First-principles data

r²SCAN predicts that Hf5SSe9 (space group P3m1) has a conduction-band effective mass of 0.50 m_0.

r2SCAN+D3(BJ) predicts that C20H16Br2 (space group P-1, no. 2) (under 6 GPa) has a conduction-band effective mass of 1.09 m_0.

r²SCAN gives Mg3 O8 Si2 Sn1 (space group C2/m, no. 12) a conduction-band effective mass of 2.16 m_0.

r2SCAN+rVV10 gives Mo3WTe8 (space group Imm2) (-2.4% uniaxial strain along [100]) (remark: doubtful) a conduction-band effective mass of 0.48 m_0.

mBJ predicts that AgSeO2F (space group P21/m) (remark: doubtful) has a conduction-band effective mass of 0.94 m_0.

GGA-PBEsol predicts that O3 Pb1 Zr1 (space group Pbam, no. 55) (biaxial ε∥ = +1%, (001) plane) has a conduction-band effective mass of 0.36 m_0.

r²SCAN predicts that perovskite KNiF3 (space group Pm-3m, no. 221) (biaxial ε∥ = -1.5%, (001) plane) has a conduction-band effective mass of 2.47 m_0.

r²SCAN predicts that O3 Sc2 (space group C2/m, no. 12) ([001]–[010] shear strain: +1.2%) has a conduction-band effective mass of 2.57 m_0.

r²SCAN gives Cd4 Pb2 Se3 Te3 (space group Cm, no. 8) a conduction-band effective mass of 0.39 m_0.

r²SCAN predicts that Al2 Ba1 Hf1 O6 (space group P4/mmm, no. 123) has a conduction-band effective mass of 0.58 m_0.

TASK gives CBrAs (space group R3m) (-1.5% biaxial strain in the (0001) plane) (remark: doubtful) a conduction-band effective mass of 2.90 m_0.

LMBJ gives 1T-PtS2 (biaxial ε∥ = +3%, (10-10) plane) a conduction-band effective mass of 0.42 m_0.